Computed values

| formula | case | functional | remark | transition level above valence band of monoclinic HfO2 (+2/+1) [eV] | transition level above valence band of monoclinic HfO2 (+1/0) [eV] | transition level above valence band of monoclinic HfO2 (0/-1) [eV] |
|---|---|---|---|---|---|---|
| an O vacancy near the interface of monoclinic HfO2(001) on amorphous SiO2 | 5.9 Å into the monoclinic HfO2 from interface 2, at a site bonded to 3 Hf | r²SCAN | one site in one model; the same calculation in HSE06 missed its lab check | 3.01 | 3.46 | 4.55 |